DFT results

Formula; Space group; Case; Theory; Remark; Result
beta-SrNH; -; missing Sr atom; r²SCAN with HSE06 band edges; -; "number of unpaired electrons (q = +2) 0.00; number of unpaired electrons (q = +1) 1; number of unpaired electrons (q = 0) 0.00; number of unpaired electrons (q = -2) 0.00"
hexagonal BaAl2O4; P63; (10-11) surface, ending in 3 O over Al, from the bulk band edges; HSE06 hybrid DFT; -; electron affinity (EA) 1.02 eV
Tm2Ti2O7; Fd-3m; Ti vacancy; HSE06 hybrid DFT; 4f levels left out; "(4+/3+) thermodynamic transition level above the valence band edge 0.64 eV; (4+/3+) thermodynamic transition level below the conduction band edge 3.77 eV; (+/0) thermodynamic transition level above the valence band edge 1.59 eV; (+/0) thermodynamic transition level below the conduction band edge 2.82 eV; (0/4−) thermodynamic transition level above the valence band edge 1.88 eV; (0/4−) thermodynamic transition level below the conduction band edge 2.53 eV"
theta-Al₂O₃; -; substitutional Mg on the Al site next to substitutional Si on the Al site; HSE06 hybrid DFT; -; "net spin moment at charge +1 1 μ_B; net spin moment at charge 0 0 μ_B; net spin moment at charge -2 0 μ_B"
Ag₂RuBr₆; R-3, No. 148; -; r²SCAN+rVV10; -; net magnetic moment μ 0.22 Bohr magnetons per atom
(100) Mg₄W₂O₉ surface; C2/c, No. 15; outermost layer Mg₂O, subsurface 2 O and W₂O₂; r²SCAN+U; -; isotropic part of the surface stress tensor (positive for tension) -1.5 N/m
(111) L12 YPt₃ surface; -; outermost layer YPt₃, subsurface YPt₃; r2SCAN meta-GGA; -; "displacement of surface platinum atoms away from the middle of the slab -0.07 angstrom; displacement of surface yttrium atoms away from the middle of the slab 0.13 angstrom"
Hf₂ON₂; I4/mmm, No. 139; N-on-O antisite; r²SCAN with HSE06 band edges; -; "(0/−) thermodynamic transition level above the valence band edge 0.87 eV; (0/−) thermodynamic transition level below the conduction band edge 2.15 eV"